First-principles data

formula, system, method, remark, defect level (+3/+2) measured from the valence band edge of monoclinic HfO₂ [eV], defect level (+2/+1) measured from the valence band edge of monoclinic HfO₂ [eV], defect level (+1/0) measured from the valence band edge of monoclinic HfO₂ [eV]
Hf interstitial near the m-HfO₂(001)/a-SiO₂ interface, "z = 1.1 Å into a-SiO₂ (z = 0 at interface 2), nearest bonded atoms 5 O at q = +4 and 6 O at q = -2", r2SCAN meta-GGA, one site in one model; a metastable level in HSE06; includes a wider rearrangement of the stack; the defect moves or rebonds away from this site; the same calculation in HSE06 missed its lab check, 1.77, 3.72, 2.95